Compound, Symmetry, Functional, Incompressibility [GPa]
Na3ScCl6, "P63/mcm, No. 193", r²SCAN+rVV10, 20
Ba2HgO3, "Immm, No. 71", r²SCAN, 72
Ni3Ta7O20, "C2/m, No. 12", r²SCAN, 204
TlW2O6, "Cmmm, No. 65", r²SCAN, 110
V2Ge2C, "P63/mmc, No. 194", r²SCAN, 165
HgBe3Te4, "P-4m2, No. 115", r²SCAN+rVV10, 56
ReIr2, Pnma, r²SCAN, 395
RbPtGa4Ge2, P4/mmm, r²SCAN+rVV10, 71
CaIn2S4, Fddd, r²SCAN+rVV10, 45
Ti11IrO24, "C2, No. 5", r²SCAN+U, 192
Bi3NbO8, "P-1, No. 2", r²SCAN, 103
Sm3BeAlO7, "P63, No. 173", r²SCAN, 127
InWMoO4, P1, r²SCAN, 48
CdBe4Te5, "Pmn21, No. 31", r²SCAN, 53
Sc4Zr9S24, "C2/m, No. 12", r²SCAN+rVV10, 44
Cr5O12, "Pbcn, No. 60", r²SCAN+U, 68